Computed values

Task: estimate the LAK result for Nb3Ta (Fm-3m, cubic).
Answer: density of states within about 0.4 eV of the Fermi level 1.267 states/eV per atom

Task: estimate the DFT-PBEsol result for NiRhAl2 (P4/mmm).
Answer: density of states within about 0.4 eV of the Fermi level 0.495 states/eV per atom, highest zone-centre vibration of the computed cell 378.4 cm⁻¹ and energy of mixing from NiAl and RhAl in the Pm-3m structure 45.35 meV/atom

Q: What does DFT (LDA) give for LaPb2Sn (P4/mmm, tetragonal) (remark: doubtful)?
A: The density of states within about 0.4 eV of the Fermi level is 0.547 states/eV per atom.

Q: What does DFT-r2SCAN give for AlTi (P-6m2, hexagonal) (1 + 1 superlattice)?
A: The density of states within about 0.4 eV of the Fermi level is 0.785 states/eV per atom, the spin polarisation near the Fermi level is -24.27 % and the largest spin moment on one atom is 0.474 μB.

Task: estimate the DFT-PBEsol result for NbTa3 (Fm-3m, cubic).
Answer: density of states within about 0.4 eV of the Fermi level 1.303 states/eV per atom, shear modulus (Hill average) 62.84 GPa, Young's modulus (Hill average) 170.9 GPa, highest zone-centre vibration of the computed cell 190.5 cm⁻¹, energy of mixing from Nb and Ta in the Im-3m structure -0.170 meV/atom and Poisson's ratio (Hill average) 0.360

Task: estimate the DFT-r2SCAN result for LiCu3 (Pm-3m).
Answer: density of states within about 0.4 eV of the Fermi level 0.270 states/eV per atom

Task: estimate the DFT-PBEsol result for HfNi4Si4Zr (Cmmm, orthorhombic).
Answer: density of states within about 0.4 eV of the Fermi level 0.576 states/eV per atom, shear modulus (Hill average) 88.25 GPa, Young's modulus (Hill average) 229.1 GPa, highest zone-centre vibration of the computed cell 511.5 cm⁻¹, energy of mixing from ZrNi2Si2 and HfNi2Si2 in the I4/mmm structure 0.138 meV/atom and Poisson's ratio (Hill average) 0.298

Q: What does DFT-PBEsol give for cubic H2Lu (remark: doubtful)?
A: The density of states within about 0.4 eV of the Fermi level is 0.178 states/eV per atom.

Q: What does DFT-PBE give for N4Ti3Y (Pm-3m, cubic)?
A: The density of states within about 0.4 eV of the Fermi level is 0.425 states/eV per atom, the shear modulus (Hill average) is 158.6 GPa, the Young's modulus (Hill average) is 386.8 GPa, the highest zone-centre vibration of the computed cell is 679.7 cm⁻¹, the energy of mixing from YN and TiN in the Fm-3m structure is 225.6 meV/atom and the Poisson's ratio (Hill average) is 0.220.

Q: What does DFT-PBE give for MgPbSe2 (P4/mmm, tetragonal)?
A: The density of states within about 0.4 eV of the Fermi level is 0.041 states/eV per atom.

Q: What does rev-vdW-DF2 give for C4Hf3Zr (Pm-3m, cubic)?
A: The density of states within about 0.4 eV of the Fermi level is 0.143 states/eV per atom.

Task: estimate the DFT-PBEsol result for half-Heusler MgPdSb (F-43m, cubic).
Answer: density of states within about 0.4 eV of the Fermi level 0.393 states/eV per atom